Computed values

When an O atom (neighbours Ga at 1.81 Å (which has 3 O), Zn at 1.89 Å (4 O), In at 2.16 Å (6 O); 2.97 Å from the defect) at an O vacancy (charge +1; the missing O was bonded to 1 In, 1 Ga and 2 Zn; nearest metals Ga at 1.8 Å, Zn at 2.1 Å, Zn at 2.5 Å, In at 2.6 Å and Ga at 3.5 Å) in amorphous InGaZnO₄ quenched at 3 K/ps is calculated with HSE06 on r²SCAN geometries (remark: not checked against measurements; a learned potential made the glass; it may ionize in a larger cell; this form is never the stable one in HSE06), the isotropic component of the ¹⁷O hyperfine tensor is -44.8 MHz, the smallest-magnitude ¹⁷O A-tensor principal component is -35.6 MHz, the intermediate-magnitude principal value of the ¹⁷O hyperfine tensor is -36.2 MHz and the largest-magnitude principal value of the ¹⁷O hyperfine tensor is -62.6 MHz.